First-principles data

Within r²SCAN+rVV10//rev-vdW-DF2, CH₂CH₂I on Br/Mo(110) at an Br precoverage of 5.3 atoms/nm² (in-plane cell area 1.12 nm²) (remark: the same calculation in rev-vdW-DF2 missed its lab check on clean surfaces; the layer rearranges into a higher form than its reference, and a lower one may exist; an adsorbed state may be short-lived) is found to have a ΔE_f (vs. CH₄(g), HI(g), H₂(g)) of 1.15 eV and an adsorption energy penalty vs. the clean surface (positive = weaker binding) of 0.22 eV.